DFT-HSE06 predicts that Na4SrP2 (R-3m) has a computed bandgap energy of 1.55 eV.
DFT-r2SCAN gives Zr2Nb3Al (R-3m) a formation energy of -0.15 eV atom⁻¹.
r2SCAN+rVV10 gives SbAsTe2I2 (P3m1) a frequency of the softest optical mode at the Brillouin-zone center of 19 cm-1, a highest zone-centre phonon wavenumber with the longitudinal-optical (LO) correction of 208 cm-1 and a mean polar phonon frequency of 60 cm-1.
DFT-r2SCAN gives Ti2TaPd (P4/mmm) a magnetic moment per atom of 0.00 μB/atom.
DFT-r2SCAN gives Sc3PbC (Pm-3m) a formation energy of -0.81 eV atom⁻¹.
DFT-r2SCAN gives SrBeF4 (P2_1/c) a high-frequency dielectric constant ε∞ (r2SCAN) of 2.10.
PET-OMat, Reuss's bound at 300 K (on a structure that the potential relaxed and DFT didn't) predicts that YbCrN2 (R-3m) has a bulk modulus in the Reuss approximation at 300 K computed with a machine-learned force field of 204 GPa.
DFT-r2SCAN gives ordered inverse spinel Zn2TiO4 a magnetic moment per atom of 0.00 μB/atom.